A Cl atom (in ClH2HfO2; bonded to Hf; accepting an H bond from O) of the adsorbed product of the step O-HfCl2(OH)* + H2O → O-HfCl(OH)2* + HCl (earlier: HfCl4 binds at O-H and loses Cl as HCl, then H2O replaces the grafted group's Cl with OH, releasing HCl) on α-cristobalite SiO2(101) with 4.9 single silanols per nm² (coverage 0.61 per nm²) was studied in HSE06 ΔSCF on r2SCAN+rVV10 geometries (remark: its lab check passed, but had no case like this; the product may have lower forms), where its BE(Cl 2p3/2) relative to E_vac of the surface prior to adsorption (single-line experimental calibration) equals 204.95 eV.
An O atom (bonded to 2 Al at 1.84 to 1.89 Å and 1 Zn at 1.87 Å; 3.2 Å from the defect's centre; 0.3 Å into the amorphous Al2O3 from the interface) at C on O's site with added H (charge +3; 1.8 Å into the amorphous InGaZn4O7 from the interface) in a stack of non-crystalline Al2O3 layer over a non-crystalline InGaZn4O7 underlayer was studied in HSE06 ΔSCF (remark: atoms' shifts narrowly missed their lab check; one small model of the interface; includes a wider rearrangement of the stack; a lower structure may be missing), where its O 1s core-level shift (CLS) referenced to the same atom in the defect-free cell equals 0.33 eV.